DFT results

ordered In0.25Al0.75As (space group P3m1) by N12-SX => calculated energy gap 1.97 eV
MnFe2Ni2 (space group P4/mmm), Cr substituting for Fe (next to 4 Fe, 4 Mn and 4 Ni), 12.5% Cr by MS0 (remark: doubtful: the run may have ended in a false, metastable or unconverged electronic or spin state) => D(E) averaged from about 0.4 eV below to about 0.4 eV above E_F 0.666 states/eV per atom, spin polarization near the Fermi level -42.22 %, net magnetic moment of the simulation cell (spin only) 39.77 μ_B
AgTi3S6 (space group P-31c) by r2SCAN => D(E) averaged from about 0.4 eV below to about 0.4 eV above E_F 0.459 states/eV per atom
Pd4PtNiGe3 (space group P1) by N12 => D(E) averaged from about 0.4 eV below to about 0.4 eV above E_F 0.270 states/eV per atom
Ni2Pd2Cu (space group Cmcm) by PBEsol => magnetic moment per atom 0.36 μ_B/atom
IrSnS4 (space group P2/m), sheet, 2 layers by r2SCAN+D3(BJ) => mean distance to the closest neighbouring atom 2.363 angstrom, thickness between the outermost atoms 7.273 angstrom, average spacing between adjacent layers 4.668 angstrom
CuAsO4(110) slab (space group I4_1md), 9.0 Å thin film by PBEsol => ionization potential 7.58 eV
NiVO4 (space group C2/m) by SevenNet-0 (machine-learned potential) => K_0 89 GPa
In2Pt3 (space group P6_3/mmc), substitutional Ru impurity at the In site (site 3 of 3), 1 of 16 replaced by r2SCAN+D3(BJ)-ATM (remark: doubtful: it includes the strain energy of another functional's geometry) => ΔE_sub 2.93 eV
Ca3SeC3 (space group P-6m2) by r2SCAN+D3(BJ)-ATM => orientationally averaged effective hole mass (harmonic average) 0.659 m_0
Ti5Ge3N (space group P6_3/mcm), neutral vacancy on the Ti sublattice (8-fold site), 36-atom simulation cell by r2SCAN+D3(BJ)-ATM => D(E) averaged from about 0.4 eV below to about 0.4 eV above E_F 0.581 states/eV per atom
Zn3Cu2Ta (space group P4/mmm), neutral Cu-on-Ta antisite defect, 24-atom simulation cell by HISS => D(E) averaged from about 0.4 eV below to about 0.4 eV above E_F 0.272 states/eV per atom
Al2AuPtCa (space group P4/nmm), neutral Ca-on-Au antisite defect, 30-atom simulation cell by HSE06 => D(E) averaged from about 0.4 eV below to about 0.4 eV above E_F 0.422 states/eV per atom
In3Ga2P5 (space group C2), neutral In vacancy (site 2 of 2), 30-atom cell by r2SCAN-L (remark: doubtful: the moment doesn't fit the electron count, so bands are partly filled on this k-mesh) => net magnetic moment of the simulation cell (spin only) 2.789 μ_B, maximum atom-resolved spin moment 0.309 μ_B
MgB4 (space group Pnma), (001) surface, 14.8 Å film by r2SCAN => E_surf 2.37 J m⁻²
Ni2LiSi, (110) slab, thickness ≈ 10 Å, Cd substituted for the outermost Li by r2SCAN => calculated energy gap 0.00 eV
CuNi4Ca2Ge3 (space group P-4m2) by LDA => D(E) averaged from about 0.4 eV below to about 0.4 eV above E_F 0.637 states/eV per atom
MoHfS2Te2 (space group P-6m2) by r2SCAN+rVV10 => cell length a 3.320 angstrom, length of lattice vector c 14.06 angstrom
SnInBaH (space group P3m1) by HSE06 => mean atomic volume 26.7 A^3/atom
PtSn2S4Se2 (space group Cm), atomically thin sheet, 1L by rev-vdW-DF2 (remark: doubtful) => CBM depth below vacuum 5.10 eV
AgCs2As (space group Cmcm), neutral vacancy on the As sublattice, 32-atom simulation cell by r2SCAN => mean outward relaxation of the nearest neighbours around the defect -0.084 angstrom, greatest distance moved by any host atom 0.267 angstrom
Rh2CoFeAs4 (space group Cc) by PET-OMat-S (machine-learned potential) => formation energy -0.32 eV/atom
CdHgSSe (space group Cm) by PET-OMAD-S (machine-learned potential) => formation energy -0.38 eV/atom
NiLaGe3(100) slab (space group I4mm), 4.4 Å thin film by HISS (remark: doubtful: it includes the strain energy of another functional's geometry) => E_surf 0.98 J m⁻²